TiCoPtAl (space group F222) by LDA (remark: doubtful: the average over energy may be far from the value at the Fermi level itself, and can even change the other way) → density of states within about 0.4 eV of the Fermi level 0.700 states/eV per atom
hexagonal PbSn2Te3 (space group #182) by HSE03 → density of states within about 0.4 eV of the Fermi level 0.133 states/eV per atom
Co4Ni4AsP3 (space group I4mm), at 2.5 GPa by r2SCAN → density of states within about 0.4 eV of the Fermi level 0.348 states/eV per atom
tetragonal WIrO4 (space group #109) by optB86b-vdW → density of states within about 0.4 eV of the Fermi level 0.458 states/eV per atom
monoclinic In6Cu3Hf2La (space group #12) by SOGGA → density of states within about 0.4 eV of the Fermi level 0.468 states/eV per atom
YLu3Zr2P6 (space group Amm2), -0.75% biaxial strain in the (010) plane by r2SCAN → density of states within about 0.4 eV of the Fermi level 0.251 states/eV per atom, energy relative to the unstrained cell 2.049 meV/atom, mean in-plane stress, positive in tension -2.239 GPa
monoclinic NiCo2Ba6Ge3 (space group #8) by HSEsol → density of states within about 0.4 eV of the Fermi level 0.416 states/eV per atom, spin polarisation near the Fermi level 2.71 %, largest spin moment on one atom 1.947 μB
Ta4NiIr7 (space group C2/m), +2% biaxial strain in the (001) plane by PBEsol → density of states within about 0.4 eV of the Fermi level 0.603 states/eV per atom, energy relative to the unstrained cell 17.76 meV/atom, mean in-plane stress, positive in tension 9.309 GPa
tetragonal Pt5PdCo2 (space group #139) by optB86b-vdW → density of states within about 0.4 eV of the Fermi level 1.402 states/eV per atom, spin polarisation near the Fermi level -46.47 %, largest spin moment on one atom 1.923 μB
tetragonal Zr2P (space group #129) by HSE06 → density of states within about 0.4 eV of the Fermi level 0.441 states/eV per atom, highest zone-centre vibration of the computed cell 338.4 cm⁻¹
orthorhombic Ca2CuO3 (dicalcium cuprate) (space group #71) by HSE06 → density of states within about 0.4 eV of the Fermi level 0.102 states/eV per atom
orthorhombic AlCu (space group #59) by LDA → density of states within about 0.4 eV of the Fermi level 0.268 states/eV per atom
orthorhombic Ga3Ba2Si (space group #38) by r2SCAN → density of states within about 0.4 eV of the Fermi level 0.519 states/eV per atom
AlTa3C2 MAX phase by SCAN → density of states within about 0.4 eV of the Fermi level 0.176 states/eV per atom
Pd4Ge (space group P2/m) by PBEsol → density of states within about 0.4 eV of the Fermi level 0.513 states/eV per atom, highest zone-centre vibration of the computed cell 269.8 cm⁻¹
orthorhombic SnAl5Fe4Mn2 (space group #44) by PBEsol → density of states within about 0.4 eV of the Fermi level 0.903 states/eV per atom, spin polarisation near the Fermi level 4.55 %, shear modulus (Hill average) 59.39 GPa, Young's modulus (Hill average) 151.7 GPa, highest zone-centre vibration of the computed cell 388.4 cm⁻¹, largest spin moment on one atom 2.137 μB
HfS (space group P63/mmc) by PBEsol → density of states within about 0.4 eV of the Fermi level 0.303 states/eV per atom, highest zone-centre vibration of the computed cell 346.6 cm⁻¹
orthorhombic IrCoRu2Mo2Si6 (space group #42) by optB86b-vdW → density of states within about 0.4 eV of the Fermi level 0.451 states/eV per atom
tetragonal ZnMgTi2Sc4N2 (space group #139) by LDA → density of states within about 0.4 eV of the Fermi level 0.696 states/eV per atom
monoclinic ReMo2S5Te (space group #8) by r²SCAN+D3(BJ) → density of states within about 0.4 eV of the Fermi level 0.314 states/eV per atom
BaAg3Sn (space group Fmm2) by PBEsol → density of states within about 0.4 eV of the Fermi level 0.436 states/eV per atom
TiRu6P4 (space group P-6m2) by rev-vdW-DF2 → density of states within about 0.4 eV of the Fermi level 0.451 states/eV per atom
monoclinic HfY2N3 (space group #12) by optB88-vdW → density of states within about 0.4 eV of the Fermi level 0.186 states/eV per atom
orthorhombic Co2LaAs2 (space group #69) by LDA → density of states within about 0.4 eV of the Fermi level 0.831 states/eV per atom, spin polarisation near the Fermi level -17.53 %, largest spin moment on one atom 0.762 μB